Q: What does transition-state theory on HSE06-D3(BJ)//r2SCAN+rVV10 give for the reaction O-H* + RuO4 → O-RuO3(OH)* at a full inhibitor layer of trimethoxy(phenyl)silane (bound by SiPh(OMe)3 + H* → SiC8H11O2* + CH4O; 2.1 per nm²), less one molecule per cell, on amorphous SiO2 with 4.1 OH per nm² (1.45 nm² cell, gas at 10 Pa) (remark: not checked against measurements; a lower path may exist; one patch of a glass that a learned potential made; the reference layer relaxed to a lower form; the slab has a lower form; with estimated vibrations)?
A: The log10 of the rate constant from the adsorbed state in s⁻¹ at 250 °C is -4.2.

Q: What does transition-state theory on HSE06-D3(BJ)//r2SCAN+rVV10 give for the reaction N-H* + Ru(tmm)(CO)3 → N-Ru(CO)3(tmm·H)* (Ru(tmm)(CO)3 = tricarbonyl(trimethylenemethane)ruthenium) at a full inhibitor layer of acetylacetone (enol) (bound by Hacac + NH2* → C5H7O2* + NH3; 3.4 per nm²), less one molecule per cell, on amorphous Si3N4 with 4.3 NH2 and 4.3 NH per nm² (1.16 nm² cell, gas at 10 Pa) (remark: not checked against measurements; its edge-sharing tetrahedra may be unusually reactive; one patch of a glass that a learned potential made; the slab has a lower form; with estimated vibrations)?
A: The log10 of the rate constant from the adsorbed state in s⁻¹ at 250 °C is -15.1.